Simulation summary

[HSE06] V_Si near the interface of Si0.5Ge0.5 grown pseudomorphically on Si(001), 7.5 Å into the Si from interface 1, at a site bonded to 4 Si (remark: one site in one model; one charge is only metastable; this method missed its lab check): trap energy ET − Ev in Si0.5Ge0.5 band-edge reference, vertical transition +1 → 0 = -0.19 eV, ionic relaxation energy in charge state 0 after a vertical transition from charge state +1 = 0.17 eV, 1D configuration coordinate offset ΔQ, charge states +1/0 = 5.6 amu^½ Å
[HSE06] H interstitial near the interface between HfO2/SiO2 and Si0.5Ge0.5(001) strained to Si, 0.6 Å into the amorphous SiO2 from interface 1, the upper (001) face of Si0.5Ge0.5 against SiO2, bonded to 1 Ge + 1 Si at charge +1, bonded to 1 Si at charge -1 (remark: one site in one model; its rebonding leaves an atom further out short of a bond; its depth differs with its charge; this method missed its lab check; includes rebonding): trap energy ET − Ev in Si0.5Ge0.5 band-edge reference, vertical transition +1 → 0 = 0.82 eV, ionic relaxation energy in charge state 0 after a vertical transition from charge state +1 = 0.55 eV, 1D configuration coordinate offset ΔQ, charge states +1/0 = 10.9 amu^½ Å
[HSE06] a Si vacancy near the interface of SiO2 on Si0.5Ge0.5(001) strained to Si, 7.9 Å into the Si0.5Ge0.5 from interface 1, at a site bonded to 2 Ge + 2 Si (remark: one site in one model; this method missed its lab check): trap energy ET − Ev in Si0.5Ge0.5 band-edge reference, vertical transition 0 → -1 = 0.41 eV, ionic relaxation energy in charge state -1 after a vertical transition from charge state 0 = 0.16 eV, trap energy ET − Ev in Si0.5Ge0.5 band-edge reference, vertical transition -1 → 0 = 0.09 eV, ionic relaxation energy in charge state 0 after a vertical transition from charge state -1 = 0.16 eV, 1D configuration coordinate offset ΔQ, charge states 0/-1 = 2.6 amu^½ Å